First-principles data

transition-state theory on optB88-vdW//r2SCAN+rVV10 (no better than guessing on published processes) gives the initial uptake of tetrakis(dimethylamido)hafnium after the inhibitor bis(dimethylamino)dimethylsilane (100 Pa; a full layer wherever it stays) on W native oxide (a-WO3 model, OH coverage 4.1 nm⁻²) versus a-HfO2 (OH coverage 6.7 nm⁻²) (precursor supplied at 10 Pa) (remark: r2SCAN+rVV10 missed its lab check on sticking probabilities; first steps on ideal surfaces, not a film's selectivity; one patch of a glass that a learned potential made; the limits are for a further step that takes 1 s or no time; this approach missed its lab check on selectivity; uptake on HfO2 is rough; uptake on oxidised W is rough) a lower limit of log10 of the uptake rate on oxidized W over that on HfO2 at 150 °C of -10.1, a lower limit of log10 of the uptake rate on oxidized W over that on HfO2 at 250 °C of -7.8, a lower limit of log10 of the uptake rate on oxidized W over that on HfO2 at 350 °C of -6.3, an upper estimate of the log10 relative uptake rate, surface-oxidized W versus HfO2, at 150 °C of -3.1, an upper estimate of the log10 relative uptake rate, surface-oxidized W versus HfO2, at 250 °C of -2.1 and an upper estimate of the log10 relative uptake rate, surface-oxidized W versus HfO2, at 350 °C of -1.5.